Simulation summary

With r²SCAN with spin-orbit coupling in second variation, we obtain for Al₆Co₅Mn [Cmmm] an orbital moment m_L of the most magnetic atom calculated with r²SCAN of 0.018 μB.